First-principles data

We ran r²SCAN molecular dynamics on the recoil ejection of H from the surface of 4H-SiC(0001), with one H on each top Si atom (kick along the outward normal to the H atom, which has 1 H-Si bond to the surface and is outermost, 0.98 nm² cell at 0 K, one trajectory after a recoil of 4.075 eV) and found that its maximum attractive force on the departing H atom is 3.09 eV/Å, its height gained by the hydrogen atom at the force maximum is 0.53 Å, its exit angle relative to the surface normal as the hydrogen breaks free is 0 degrees, its E∥ of H as it clears the surface is 0.00 eV, its instantaneous kinetic energy of the substrate atoms as the H breaks clear is 0.02 eV and its maximum atomic displacement in the slab as the H atom clears the surface is 0.05 Å.